Simulation summary

When Sc2Pd4Al3 (space group Cmce, no. 64) is calculated with r2SCAN, the Pd–Al nearest-neighbor distance is 2.48 Å and the Sc–Pd nearest-neighbor distance is 2.94 Å.